* NiAs-type AlP [P6_3/mmc]: AM05 (remark: doubtful) density of states within about 0.4 eV of the Fermi energy 0.199 states/eV per atom
* NbSe2 [P6_3/mmc]: HSE12s+SOC density of states within about 0.4 eV of the Fermi energy 0.529 states/eV per atom
* Zr3O [R-3c], B on the O site, 1/8 substitution: DFT-r2SCAN density of states within about 0.4 eV of the Fermi energy 0.615 states/eV per atom
* Rh4Ir [R-3m], Ag on the Rh site (next to 3 Ir and 9 Rh), 1/28 substitution: DFT-PBEsol density of states within about 0.4 eV of the Fermi energy 1.270 states/eV per atom
* GaIr6Ru [P4/mmm], neutral Ru vacancy defect, 32 atoms/cell: DFT-r2SCAN density of states within about 0.4 eV of the Fermi energy 0.803 states/eV per atom
* ordered Ta0.5Nb0.5VO3 [R3], Zr on the Ta site, 1/4 substitution: DFT-r2SCAN density of states within about 0.4 eV of the Fermi energy 0.309 states/eV per atom, spin polarization near the Fermi level -33.01 %, total spin moment ms of the cell 17 Bohr magnetons, largest local magnetic moment (spin contribution) 2.055 Bohr magnetons
* AuPd3Te8 [C2/m], neutral Te antisite on the Pd site (site 1 of 2), 36 atoms/cell: DFT-PBEsol density of states within about 0.4 eV of the Fermi energy 0.482 states/eV per atom
* SnTiS2Se2 [Cm], neutral S antisite on the Ti site, 36 atoms/cell: DFT-PBEsol density of states within about 0.4 eV of the Fermi energy 0.261 states/eV per atom
* Ga5Zr3 [Cmcm]: r²SCAN+SOC density of states within about 0.4 eV of the Fermi energy 0.358 states/eV per atom
* MoY3C3 [Cmcm], La on the Y site (site 1 of 2), x_La = 16.7%: DFT-HSE06 density of states within about 0.4 eV of the Fermi energy 0.309 states/eV per atom
* Au3Sb2 [P2_1/c], Ga on the Au site (6-fold site), 1/18 substitution: rev-vdW-DF2 density of states within about 0.4 eV of the Fermi energy 0.349 states/eV per atom
* ordered In1.5Ga1.5N2As [P3m1]: DFT-PBEsol density of states within about 0.4 eV of the Fermi energy 0.172 states/eV per atom
* ZnRu2O6 [P4_2/mnm], Ir on the Ru site, 1/8 substitution: DFT-PBEsol (remark: doubtful: the average over energy may be far from the value at the Fermi level itself, and can even change the other way) density of states within about 0.4 eV of the Fermi energy 0.570 states/eV per atom
* Ni3Ge4 [C2/m]: MS-PBEl density of states within about 0.4 eV of the Fermi energy 0.367 states/eV per atom
* SrCd6Ag4 [P-6m2]: DFT-r2SCAN density of states within about 0.4 eV of the Fermi energy 0.393 states/eV per atom
* WNbS2Se2 [P3m1], neutral W interstitial, 48 atoms/cell: DFT (LDA) density of states within about 0.4 eV of the Fermi energy 0.472 states/eV per atom
* gamma-Nb5Si3, K on the Nb site (8-fold site), 1/20 substitution: HISS density of states within about 0.4 eV of the Fermi energy 0.435 states/eV per atom
* Ga2PdSc3 [P4/mmm]: DFT-HSE06 density of states within about 0.4 eV of the Fermi energy 0.364 states/eV per atom
* Ag3Pt [Pm-3m], Ga on the Ag site, 1/24 substitution: r²SCAN+SOC density of states within about 0.4 eV of the Fermi energy 0.263 states/eV per atom
* Pd3Ag13 [Amm2], Li substituting for Pd (next to 11 Ag and 1 Pd), 1 in 6: DFT-r2SCAN density of states within about 0.4 eV of the Fermi energy 0.256 states/eV per atom
* In3Au4Sb3 [P3m1]: DFT-HSE06 density of states within about 0.4 eV of the Fermi energy 0.303 states/eV per atom
* Al8CuMoTa [Cm], neutral Al vacancy defect (next to 8 Al, 2 Mo and 2 Ta), 33 atoms/cell: DFT-HSE06 (remark: doubtful: the average over energy may be far from the value at the Fermi level itself, and can even change the other way) density of states within about 0.4 eV of the Fermi energy 0.229 states/eV per atom
* PdPt4V5 [P4/mmm]: DFT (LDA) density of states within about 0.4 eV of the Fermi energy 0.902 states/eV per atom
* η-Fe5Si3, Ga on the Fe site (15-fold site), 1/20 substitution: DFT-r2SCAN density of states within about 0.4 eV of the Fermi energy 0.629 states/eV per atom, spin polarization near the Fermi level -54.29 %, largest local magnetic moment (spin contribution) 2.329 Bohr magnetons
* Hf2Zn3In [Fmmm], neutral Zn vacancy (next to 6 Hf, 1 In and 4 Zn), 36-atom cell: DFT-r2SCAN density of states within about 0.4 eV of the Fermi energy 0.470 states/eV per atom
* Y4Au3Zn [P4/mmm]: BEEF-vdW density of states within about 0.4 eV of the Fermi energy 0.757 states/eV per atom
* CsCl-type USb: DFT-PBEsol density of states within about 0.4 eV of the Fermi energy 2.476 states/eV per atom, spin polarization near the Fermi level 77.43 %, largest local magnetic moment (spin contribution) 2.340 Bohr magnetons; vs experiment: USb (phase not stated): ordered moment 2.82 μB (for U, 4.2 K)
* Pt2PTe3 [P-3m1]: HSE12 density of states within about 0.4 eV of the Fermi energy 0.220 states/eV per atom
* Pd7Ti [C2/m], Au on the Pd site (next to 12 Pd), 1/28 substitution: DFT-PBEsol (remark: doubtful: it relaxed to a cell whose proportions differ from the given one's by over 8%) density of states within about 0.4 eV of the Fermi energy 0.832 states/eV per atom
* Ni7Fe6Mn [P4/mmm], Au on the Ni site (site 2 of 4), x_Au = 14.3%: DFT-PBEsol density of states within about 0.4 eV of the Fermi energy 0.916 states/eV per atom, spin polarization near the Fermi level -23.31 %, largest local magnetic moment (spin contribution) 2.731 Bohr magnetons
* AgTi2 [I4/mmm], Na on the Ti site, 1/18 substitution: r²SCAN+SOC density of states within about 0.4 eV of the Fermi energy 0.693 states/eV per atom
* WPuC2 [Pnma], neutral Pu vacancy defect, 32 atoms/cell: MS0 density of states within about 0.4 eV of the Fermi energy 1.194 states/eV per atom, spin polarization near the Fermi level 11.18 %, total spin moment ms of the cell 4.662 Bohr magnetons, largest local magnetic moment (spin contribution) 4.253 Bohr magnetons